Computed values

Task: estimate the r2SCAN result for Cu3SiSe2S2 (C2).
Answer: ε″ (interband, 3 eV) 2.4 and ε″ (interband, 5 eV) 7.8

Q: What does r2SCAN give for trigonal intermetallic Ti2W (P-3m1, trigonal)?
A: The ε″ (interband, 0.5 eV) is 77, the ε″ (interband, 0.75 eV) is 73, the ε″ (interband, 1 eV) is 56, the ε″ (interband, 1.25 eV) is 39, the ε″ (interband, 1.5 eV) is 25 and the ε″ (interband, 2 eV) is 15.

Task: estimate the r2SCAN result for tetragonal intermetallic Nb2Ga5 (P4/mbm, tetragonal).
Answer: ε″ (interband, 3 eV) 17 and ε″ (interband, 5 eV) 13

Q: What does r2SCAN give for tetragonal intermetallic ZrAu4 (I4/m, tetragonal)?
A: The ε″ (interband, 3 eV) is 15 and the ε″ (interband, 5 eV) is 11.

Q: What does r2SCAN give for tetragonal intermetallic Ti2TaZn (P4/mmm, tetragonal)?
A: The ε″ (interband, 0.5 eV) is 61, the ε″ (interband, 0.75 eV) is 71, the ε″ (interband, 1 eV) is 52, the ε″ (interband, 1.25 eV) is 38, the ε″ (interband, 1.5 eV) is 27 and the ε″ (interband, 2 eV) is 20.

Q: What does r2SCAN give for hexagonal intermetallic NbIrIn (P-62m, hexagonal)?
A: The ε″ (interband, 0.5 eV) is 27, the ε″ (interband, 0.75 eV) is 18, the ε″ (interband, 1 eV) is 19, the ε″ (interband, 1.25 eV) is 25, the ε″ (interband, 1.5 eV) is 31 and the ε″ (interband, 2 eV) is 33.

Task: estimate the r2SCAN result for orthorhombic Sc5Se4S (Immm, orthorhombic).
Answer: ε″ (interband, 3 eV) 0.88 and ε″ (interband, 5 eV) 7.6

Q: What does r2SCAN give for cubic lanthanum nickel phosphide (La12Ni6P) (Im-3, cubic)?
A: The ε″ (interband, 0.5 eV) is 90, the ε″ (interband, 0.75 eV) is 58, the ε″ (interband, 1 eV) is 43, the ε″ (interband, 1.25 eV) is 33, the ε″ (interband, 1.5 eV) is 24 and the ε″ (interband, 2 eV) is 16.

Q: What does r2SCAN give for La4MgAg3 (Pmmm)?
A: The ε″ (interband, 3 eV) is 8.3 and the ε″ (interband, 5 eV) is 4.2.

Q: What does r2SCAN give for Ca3LaMg4 (P4/mmm)?
A: The ε″ (interband, 3 eV) is 6.3 and the ε″ (interband, 5 eV) is 2.7.

Task: estimate the r2SCAN result for monoclinic intermetallic Ti3Nb4Mo2 (C2/m, monoclinic).
Answer: ε″ (interband, 0.5 eV) 158, ε″ (interband, 0.75 eV) 89, ε″ (interband, 1 eV) 51, ε″ (interband, 1.25 eV) 37, ε″ (interband, 1.5 eV) 31 and ε″ (interband, 2 eV) 26

Q: What does r2SCAN give for orthorhombic calcium nickel germanide (CaNi2Ge) (Pmmn, orthorhombic)?
A: The ε″ (interband, 3 eV) is 8.9 and the ε″ (interband, 5 eV) is 6.5.

Q: What does r2SCAN give for Ni3PtAl4 (R3)?
A: The ε″ (interband, 3 eV) is 16 and the ε″ (interband, 5 eV) is 9.3.

Task: estimate the r2SCAN result for MgRu2Sn2 (P4/mbm).
Answer: ε″ (interband, 3 eV) 9.6 and ε″ (interband, 5 eV) 14

Task: estimate the r2SCAN result for tetragonal calcium gold zinc germanide (Ca2AuZn4Ge3) (P-4m2, tetragonal).
Answer: ε″ (interband, 3 eV) 21 and ε″ (interband, 5 eV) 6.9

Task: estimate the r2SCAN result for tetragonal LaRhPN (P4/nmm, tetragonal).
Answer: ε″ (interband, 0.5 eV) 24, ε″ (interband, 0.75 eV) 20, ε″ (interband, 1 eV) 12, ε″ (interband, 1.25 eV) 9.0, ε″ (interband, 1.5 eV) 6.9 and ε″ (interband, 2 eV) 7.2

Task: estimate the r2SCAN+rVV10 result for monoclinic zirconium bismuth telluride (Zr3BiTe) (P2_1/m, monoclinic).
Answer: ε″ (interband, 3 eV) 12 and ε″ (interband, 5 eV) 9.4

Q: What does r2SCAN give for hexagonal intermetallic SrPd3Ga2 (P6/mmm, hexagonal)?
A: The ε″ (interband, 3 eV) is 6.9 and the ε″ (interband, 5 eV) is 5.5.

Task: estimate the r2SCAN result for trigonal intermetallic BaMgGa2Al2 (P-3m1, trigonal).
Answer: ε″ (interband, 3 eV) 11 and ε″ (interband, 5 eV) 5.5

Task: estimate the r2SCAN result for TiTaNbW (F-43m).
Answer: ε″ (interband, 3 eV) 18 and ε″ (interband, 5 eV) 18

Q: What does r2SCAN give for monoclinic intermetallic Ta5Nb4Al (C2/m, monoclinic)?
A: The ε″ (interband, 0.5 eV) is 138, the ε″ (interband, 0.75 eV) is 93, the ε″ (interband, 1 eV) is 71, the ε″ (interband, 1.25 eV) is 50, the ε″ (interband, 1.5 eV) is 38 and the ε″ (interband, 2 eV) is 20.

Task: estimate the r2SCAN result for rhombohedral intermetallic Cu3Al (R-3m, rhombohedral).
Answer: ε″ (interband, 3 eV) 13 and ε″ (interband, 5 eV) 7.9

Task: estimate the r2SCAN result for tetragonal intermetallic Hf3Ru2Zn (P4/mmm, tetragonal).
Answer: ε″ (interband, 0.5 eV) 45, ε″ (interband, 0.75 eV) 35, ε″ (interband, 1 eV) 30, ε″ (interband, 1.25 eV) 26, ε″ (interband, 1.5 eV) 31 and ε″ (interband, 2 eV) 25

Q: What does r2SCAN+rVV10 give for SrAu2Te2 (P-3m1)?
A: The ε″ (interband, 3 eV) is 11 and the ε″ (interband, 5 eV) is 7.2.